First-principles data

1. InSb2Se3 [P-3m1], lead substituting for antimony (3-fold site), 1 out of 12: rVV10 energy of substitution 0.43 eV
2. Al2Pd [Fm-3m], iron substituting for palladium, 1 out of 16: DFT-r2SCAN (remark: doubtful) energy of substitution 2.45 eV
3. Al4InP4Sb [R3m], neutral antimony vacancy, 40-site supercell: DFT-r2SCAN computed energy gap between occupied and unoccupied states 0.044 eV
4. Fe2Cs2I5Br [Cm]: DFT-PBEsol ρ 4.539 g/cm3, mean NN distance 2.783 angstrom, unit-cell edge length a 13.06 angstrom, length of lattice vector b 9.419 angstrom, lattice constant c 6.529 angstrom, lattice parameter β (conventional cell) 96.04 deg